First-principles data

Calculations on a neutral Cu antisite on the Mn site in GdMn4Cu3O12 (gadolinium manganese copper oxide) (Im-3, No. 204) (40-atom cell) with DFT (PBEsol) yield an electronic density of states near the Fermi level (within about 0.4 eV) of 0.255 states/eV per atom, a spin polarization around the Fermi energy of -13.15 %, a total spin magnetic moment of the cell of 30 μ_B and a maximum local spin moment of 6.902 μ_B.